a single Pt adatom on V(110) by r2SCAN+rVV10 (remark: this method missed its lab check on metal adatoms; the slab's magnetism may be an artefact) → adsorption energy from the free atom (negative if bound) -7.153 eV
a-In–Ga–Zn–O with cation ratio In:Ga:Zn = 3:1:1, H atom (neighbours In at 1.93 Å (which has 5 O), In at 1.99 Å (5 O); nearest O at 2.63 and 2.69 Å) at an O vacancy holding two H (charge +2; as one H on metal and a hydroxyl; the missing O was bonded to 3 In and 1 Zn; nearest metals In at 2.1 Å, In at 2.2 Å, Zn at 2.7 Å, In at 2.7 Å and Zn at 2.9 Å) by r²SCAN (remark: such values missed their lab check, which had only other elements; a learned potential made the glass; the sign means little, as η is near 1) → quadrupole coupling C_Q of ²H 0.030 MHz, field-gradient asymmetry η 0.93